First-principles data

formula & system & method & remark & result \\
\hline
tetragonal (P42/nmc) Hf0.5Zr0.5O2 with Ga on 9.38% of the cation sites and V on 9.38% of the cation sites & stress-free, one quasi-random Hf13Zr13Ga3V3O64 cell & PBEsol & the same calculation in r2SCAN+rVV10 missed its lab check; the tetragonal cell is distorted, and is tetragonal only on average & ε$_{r}$^S (static, mean) 31.1; minimum principal value of the static relative permittivity tensor at fixed strain 19.4; intermediate principal component of the static permittivity tensor (clamped) 31.7; maximum principal value of the clamped static dielectric tensor (constant strain) 42.2 \\
rutile TiO$_{2}$ codoped with 1 Sc_Ti and 1 Sb_Ti per 8 f.u. & lowest arrangement found, stress-free, space group C2/m, the ideal rutile cell's axes a ≤ b, single domain at 0 K and fixed strain & r2SCAN+rVV10 with PBEsol's Born charges and ε∞ & this method missed its lab check; undoped rutile TiO2 comes out much too soft & Tr(ε$_{static}$)/3 115; static relative permittivity along the a axis 78.6; static permittivity in the b direction 78.6; static dielectric constant along c 189 \\